RPBE gives fcc La(111) (Fm-3m, No. 225) (d_slab = 11.8 Å) a near-Fermi-level density of states (DOS, window half-width ≈ 0.2 eV) of 1.615 states/eV per atom. PBE gives Ge2BiSbTe4Se (Cm, No. 8) an average distance between Te and its 2 nearest neighbours of 2.940 angstrom and an average distance between Se and its 2 nearest neighbours of 2.733 angstrom. PBE gives InCuO2(11-20) (P3m1, No. 156) (d_slab = 3.5 Å) a mean NN distance of 1.967 angstrom, a slab thickness d between the centres of the outermost atoms of 2.231 angstrom and a minimum interatomic distance of 1.893 angstrom. PBE predicts that a thin film exposing the (100) face of CoIrGeSi (~14 Å thick, indexed on the ordered crystal's axes, outermost Ge replaced by Pd) has a mean NN distance of 2.370 angstrom, a distance between the outermost atomic planes of 12.99 angstrom and a substituent–host nearest-neighbor distance in the film of 2.536 angstrom. vdW-DF2 gives SiGe(001) (Pmma, No. 51) (11.2 Å thick hydrogen-passivated film) a conduction band minimum below the vacuum level of 3.8 eV. HSE06@PBE predicts that a sheet of W3S4Se2 (Cm) (1 layer) (remark: doubtful) has an ionisation energy of 5.4 eV. PBEsol gives the (10-10) surface of hcp Ru (P63/mmc) (11.8 Å film) (remark: doubtful: it includes the strain energy of another functional's geometry) a γ_surf of 3.5 J/m2. HSE06 gives TiCs2Cl3Br3 (R3m, No. 160) a computed band gap of 2.9 eV. SevenNet-l3i5 (machine-learned potential) predicts that CdHgSTe (P3m1) (remark: without LO-TO splitting) has an ω_max(Γ) of 239 cm-1. PBE predicts that In2CO(11-20) (R3m, No. 160) (d_slab = 3.7 Å) has a conduction band minimum below the vacuum level of 4.6 eV. SCAN gives NiCo3Si4 (R3, No. 146) a near-Fermi-level density of states (DOS, window half-width ≈ 0.4 eV) of 0.331 states/eV per atom. PBE predicts that cubic Laves phase Zn2Mg has a cell length a of 7.375 angstrom.